First-principles data

Calculations on BaSrZr2O6 (P4/mmm) with PBEsol (remark: doubtful) yield a mean distance to the closest neighbouring atom of 2.239 Å and a c-axis length of 8.302 Å.

Calculations on orthorhombic BaSrPt₂Al₂ (Pmm2, orthorhombic) (2:2 superlattice) with PBEsol (remark: doubtful: the k-mesh, or the interpolation on it, may be too coarse) yield a mean distance to the closest neighbouring atom of 2.772 Å, a unit cell dimension a of 4.165 Å and a c-axis length of 15.27 Å.

Calculations on wurtzite AlAs (P63mc) with PBEsol (remark: doubtful) yield a mean distance to the closest neighbouring atom of 2.459 Å.